Computed values

rev-vdW-DF2 predicts that adsorbed HCOO on Ru(0001) with preadsorbed CH2CHCHCH2 at 2.0 per nm² (A = 1.02 nm²) has a minimum adsorbate–surface O–Ru distance of 2.14 angstrom, a largest O-C bond length inside the adsorbate of 1.27 angstrom and an intra-adsorbate C–H bond length of 1.11 angstrom.